Calculated properties

compound	symmetry	theory	transverse wave speed c$_T$ in a polycrystalline solid [km s⁻¹]	Debye temperature from elastic constants [K]
Ti$_3$TaN$_2$	Imm2	DFT (PBEsol)	3.422	490.5
ZrTi$_3$Zn$_2$N$_2$	Pm	PET-OMat-S (machine-learned potential)	3.599	493.5
Ba$_2$Cd$_2$Au$_4$ZnAg	C222	DFT (PBEsol)	1.147	134.6
ZnHg$_3$Se$_2$STe	Pm	Stillinger-Weber (force field)	1.667	185.3